Calculated properties

When triclinic Ag<sub>6</sub>Au<sub>2</sub>Mn (space group P-1, triclinic) (uniaxial [100] strain of -2%) is calculated with DFT (PBEsol), the net magnetization is 0.47 μB/atom.
When rhombohedral ZrB<sub>2</sub>C (space group R-3m, rhombohedral) is calculated with DFT-LDA (remark: without LO-TO splitting), the highest Γ-point phonon frequency is 1419 cm-1.
We ran HSE06 hybrid DFT on MnRh2Ge4 (space group P4/mmm) and found that its formation enthalpy is -0.08 eV/atom.
Experimentally, unstrained IrSr2O4 (I41/acd) has a band gap of 0.62 eV (charge gap). We ran DFT (PBEsol) on tetragonal IrSr<sub>2</sub>O<sub>4</sub> (space group P4/mmm, tetragonal) (ε<sub>biax</sub> = -3% in the (100) plane) and found that its calculated band gap is 0.00 eV.
When tetragonal PdYAs<sub>2</sub> (space group P4/nmm, tetragonal) is calculated with PET-OMat-S (machine-learned potential), the formation enthalpy is -0.88 eV/atom.
We ran r2SCAN meta-GGA on Ba2CoAl (space group R3m) and found that its average volume per atom is 36.2 Å3/atom.
We ran HSE06 hybrid DFT on half-Heusler SnPtMg (remark: without LO-TO splitting) and found that its highest Γ-point phonon frequency is 242 cm-1.
When trigonal SnTi<sub>4</sub>Se<sub>6</sub>Te<sub>4</sub> (space group P3m1, trigonal) is calculated with r²SCAN+rVV10, the theoretical density is 5.649 g cm⁻³, the average nearest-neighbor distance is 2.645 Å, the unit-cell edge length a is 3.707 Å, the lattice constant c is 31.96 Å and the mean bond length between the Ti site and its 6 nearest neighbours is 2.651 Å.
When Ca2RuBiO6 (space group C2/m) is calculated with PET-OMat-S (machine-learned potential), the average volume per atom is 13.8 Å3/atom.
We ran r2SCAN meta-GGA on Mg2Hg2Zn3S7 (space group Cm) and found that its electron effective mass m* is 0.20 mₑ.
When cubic MnCo<sub>4</sub>AgSe<sub>8</sub> (space group F-43m, cubic) is calculated with HSE06 hybrid DFT, the calculated band gap is 0.00 eV.
We ran HSE06 hybrid DFT on cubic AgRh<sub>2</sub>Ge (space group Pm-3m, cubic) (remark: doubtful: it includes the strain energy of another functional's geometry) and found that its formation enthalpy is -0.33 eV/atom.
When rhombohedral Sn<sub>2</sub>Au<sub>3</sub>Ag<sub>3</sub> (space group R3m, rhombohedral) is calculated with r2SCAN meta-GGA, the electronic density of states near the Fermi level (within about 0.2 eV) is 0.230 states/eV per atom.
When orthorhombic Ga<sub>2</sub>InP<sub>2</sub>Sb (space group Imm2, orthorhombic) is calculated with DFT (PBEsol), the electronic density of states near the Fermi level (within about 0.2 eV) is 0.018 states/eV per atom.
When orthorhombic ordered Mg<sub>0.5</sub>Zn<sub>0.5</sub>Se (space group Aem2, orthorhombic) is calculated with DFT (PBEsol) (remark: doubtful: it relaxed to a cell whose proportions differ from the given one's by over 8%), the highest zone-center phonon frequency of the computed cell is 300.1 cm-1 and the total energy with respect to the I-42d-ordered phase is 0.131 meV/atom.
When monoclinic CdCu<sub>2</sub>GeSe<sub>3</sub>Te (space group Cm, monoclinic) is calculated with r2SCAN meta-GGA, the formation enthalpy is -0.36 eV/atom.